Calculated properties

With r2SCAN, we obtain for an In atom (bonded to 5 O at 2.12 to 2.18 Å) in indium zinc oxide (amorphous, 2 In per 1 Zn) (melt-quench model no. 7, without defects) (remark: such values missed their lab check, which had only other elements; a learned potential made the glass) a quadrupole coupling C_Q of ¹¹⁵In of 290 MHz and a field-gradient asymmetry η of 0.38. With HSE06 on r2SCAN geometries, we obtain for an In atom (bonded to 5 O; 3.59 Å from the defect) at interstitial H (charge +1; as a hydroxyl; nearest metals Zn at 2.3 Å, In at 2.4 Å, In at 2.6 Å, In at 2.7 Å and In at 3.5 Å) in amorphous In-Ga-Zn oxide (In:Ga:Zn = 3:2:1) (remark: such values missed their lab check, which had only other elements; a learned potential made the glass) a quadrupole coupling C_Q of ¹¹⁵In of 165 MHz. Calculations on an In atom (bonded to 5 O; 2.83 Å from the defect) at interstitial H (charge -1; as a hydroxyl; nearest metals In at 2.7 Å, In at 2.8 Å, In at 2.8 Å, In at 3.0 Å and In at 3.0 Å) in amorphous In-Ga-Zn oxide (In:Ga:Zn = 10:1:1) with r2SCAN (remark: such values missed their lab check, which had only other elements; a learned potential made the glass; metals trap two of the electrons, and in HSE06 such forms are almost never as stable as charge +1; includes a lasting rearrangement of the glass) yield a quadrupole coupling C_Q of ¹¹⁵In of 230 MHz and a field-gradient asymmetry η of 0.89. Calculations on an In atom (bonded to 6 O; 3.74 Å from the defect) at an O vacancy holding one H (charge -1; as H on metal; the missing O was bonded to 4 In; nearest metals In at 2.2 Å, In at 2.3 Å, In at 2.5 Å, In at 2.6 Å and Ga at 3.5 Å) in amorphous In-Ga-Zn-O (In:Ga:Zn = 3:1:1) with LAK on r2SCAN geometries (remark: such values missed their lab check, which had only other elements; a learned potential made the glass; it may ionize in a larger cell; metals trap two of the electrons, and in HSE06 such forms are almost never as stable as charge +1) yield a quadrupole coupling C_Q of ¹¹⁵In of 166 MHz. With LAK on r2SCAN geometries, we obtain for an In atom (bonded to 6 O; 2.99 Å from the defect) at interstitial H (charge -1; as a hydroxyl; nearest metals Zn at 2.5 Å, In at 2.6 Å, In at 2.9 Å, In at 2.9 Å and In at 3.0 Å) in indium zinc oxide (amorphous, 5 In per 1 Zn) (remark: such values missed their lab check, which had only other elements; a learned potential made the glass; it may ionize in a larger cell; metals trap two of the electrons, and in HSE06 such forms are almost never as stable as charge +1) a quadrupole coupling C_Q of ¹¹⁵In of -232 MHz. With LAK on r2SCAN geometries, we obtain for an In atom (bonded to 5 O; 2.90 Å from the defect) at an O vacancy (charge +2; the missing O was bonded to 1 In and 2 Ga; nearest metals Ga at 2.6 Å, In at 2.7 Å, In at 2.9 Å, Ga at 2.9 Å and Ga at 3.5 Å) in indium gallium oxide (amorphous, 2 In per 1 Ga) (remark: such values missed their lab check, which had only other elements; a learned potential made the glass; includes a lasting rearrangement of the glass; the sign means little, as η is near 1) a quadrupole coupling C_Q of ¹¹⁵In of 220 MHz. Calculations on an In atom (bonded to 6 O; to 7 O without the defect; 2.67 Å from the defect) at an O vacancy (charge +2; the missing O was bonded to 4 In; nearest metals In at 2.5 Å, In at 2.6 Å, In at 2.7 Å, In at 2.8 Å and Ga at 2.9 Å) in indium gallium oxide (amorphous, 3 In per 1 Ga) with r2SCAN (remark: such values missed their lab check, which had only other elements; a learned potential made the glass) yield a quadrupole coupling C_Q of ¹¹⁵In of 186 MHz and a field-gradient asymmetry η of 0.18. Calculations on an In atom (bonded to 6 O; 3.55 Å from the defect) at interstitial H (charge -1; as a hydroxyl; nearest metals Zn at 2.5 Å, Zn at 2.6 Å, Zn at 2.7 Å, In at 2.9 Å and Zn at 3.2 Å) in amorphous In-Zn oxide (In:Zn = 1:1) with LAK on r2SCAN geometries (remark: such values missed their lab check, which had only other elements; a learned potential made the glass; it may ionize in a larger cell; metals trap two of the electrons, and in HSE06 such forms are almost never as stable as charge +1) yield a quadrupole coupling C_Q of ¹¹⁵In of -136 MHz. Calculations on an In atom (with a share of the trapped electrons; neighbours O at 2.07 and 2.07 Å; nearest metal Zn at 2.67 Å; 3.11 Å from the defect) at interstitial H (charge -1; as a hydroxyl; nearest metals Ga at 2.3 Å, In at 2.7 Å, Zn at 2.7 Å, In at 2.9 Å and In at 3.0 Å) in amorphous In-Ga-Zn oxide (In:Ga:Zn = 2:1:3) with LAK on r2SCAN geometries (remark: such values missed their lab check, which had only other elements; a learned potential made the glass; the structure isn't a minimum in HSE06; it may ionize in a larger cell; metals trap two of the electrons, and in HSE06 such forms are almost never as stable as charge +1) yield a quadrupole coupling C_Q of ¹¹⁵In of 550 MHz and a field-gradient asymmetry η of 0.61. With LAK on r2SCAN geometries, we obtain for an In atom (bonded to 6 O; 2.57 Å from the defect) at an O vacancy (charge +2; the missing O was bonded to 4 In; nearest metals In at 2.1 Å, In at 2.3 Å, In at 2.6 Å, In at 2.7 Å and In at 3.3 Å) in non-crystalline In$_2$O$_3$ (remark: such values missed their lab check, which had only other elements; a learned potential made the glass) a quadrupole coupling C_Q of ¹¹⁵In of 279 MHz. Calculations on an In atom (bonded to 5 O; 2.66 Å from the defect) at interstitial H (charge +1; as a hydroxyl; nearest metals Ga at 2.5 Å, In at 2.7 Å, In at 2.9 Å, Zn at 3.1 Å and Ga at 3.1 Å) in amorphous In-Ga-Zn-O (In:Ga:Zn = 2:3:1) with r2SCAN (remark: such values missed their lab check, which had only other elements; a learned potential made the glass; the sign means little, as η is near 1) yield a quadrupole coupling C_Q of ¹¹⁵In of -172 MHz and a field-gradient asymmetry η of 0.91. With r2SCAN, we obtain for an In atom (neighbours O at 2.09, 2.10, 2.20 and 2.25 Å; H at 1.75 Å; nearest metal In at 3.18 Å; 1.75 Å from the defect) at an O vacancy holding one H (charge -1; as H on metal; the missing O was bonded to 4 In; nearest metals In at 1.6 Å, In at 2.0 Å, In at 2.3 Å, In at 2.7 Å and In at 3.8 Å) in amorphous In-Ga-Zn-O (In:Ga:Zn = 4:1:1) (remark: such values missed their lab check, which had only other elements; a learned potential made the glass; it may ionize in a larger cell; metals trap two of the electrons, and in HSE06 such forms are almost never as stable as charge +1) a quadrupole coupling C_Q of ¹¹⁵In of -342 MHz and a field-gradient asymmetry η of 0.67.